Simulation summary

Formula; Case; Theory; Remark; TS energy shift, covered minus clean surface, gas-referenced [eV]
the reaction HCOOH* → HCOO* + H* on Mo(321) precovered with 1.2 PhEt per nm²; 1.67 nm² cell, PhEt: ethylbenzene; r2SCAN+rVV10//rev-vdW-DF2; "the same calculation in rev-vdW-DF2 missed its lab check on clean surfaces' barriers; the clean surface's cell may differ in width"; -0.15
H loss from adsorbed HCOOH to give COOH* and H* on Rh(111) after preadsorption of 1.3 C5H5 per nm²; A = 1.57 nm²; RPBE//rev-vdW-DF2; "the clean surface's cell may differ in width; the clean surface's value is doubtful"; 0.04
reaction Ru(Me-amd)2(CO)2* → Ru(Me-amd)2(CO)* + CO* on Ru(0001) precovered with 1.3 Me-amd per nm²; 1.59 nm² cell, Me-amd: N,N'-dimethylacetamidinate; optB88-vdW//rev-vdW-DF2; "the same calculation in rev-vdW-DF2 missed its lab check on clean surfaces' barriers; the search may have missed a lower arrangement of the layer; the clean surface was searched harder than the layer"; 0.20
reaction Ir(EtCp)(cod)* → Ir(EtCp)* + cod* on Ir(111) precovered with 5.6 CO per nm²; 1.61 nm² cell, cod: 1,5-cyclooctadiene; optB88-vdW//rev-vdW-DF2; "the same calculation in rev-vdW-DF2 missed its lab check on clean surfaces' barriers; the barrier may be too high, as the path starts above the reactants' lowest state; DFT didn't follow the whole path; the clean surface's value is doubtful"; 0.42